barium strontium indium phosphide (BaSr3In4P4) (I4mm, #107) / DFT-PBEsol / cell volume per atom: 29 Å3/atom
Ba2GaSi3 (Fmmm), neutral Ga vacancy, 24-atom cell / DFT-HSE06 / average DOS within approximately ±0.4 eV of the Fermi level: 0.365 states/eV per atom
Hf3Pt2PdZnIn2 (Amm2), (010) surface, 12.9 Å film / HSE03 / theoretical E_gap: 0.0 eV
RbZnP (P-6m2), (11-20) surface, 6.1 Å film / HISS+SOC (remark: doubtful: it includes the strain energy of another functional's geometry) / surface energy γ: 0.5 J m⁻²